Formula, Case, Theory, Remark, Fermi contact term of the ¹H hyperfine interaction [MHz], Weakest principal hyperfine coupling to the hydrogen-1 nucleus [MHz], ¹H A-tensor principal value (middle by absolute value) [MHz], Principal ¹H hyperfine coupling constant of greatest magnitude [MHz]
amorphous InGaZnO4 (cooled at 270 K/ps), "H atom (neighbours Zn at 1.70 Å (which has 4 O); nearest O at 2.33 and 2.37 Å) with the most spin in its sphere at interstitial H (charge 0; as H on metal; nearest metals Zn at 1.7 Å, Ga at 2.4 Å, Zn at 2.5 Å, Ga at 2.8 Å and In at 3.0 Å)", DFT-r2SCAN, a learned potential made the glass; the structure isn't a minimum in HSE06; this form is never the stable one in HSE06, 908, 905, 909, 911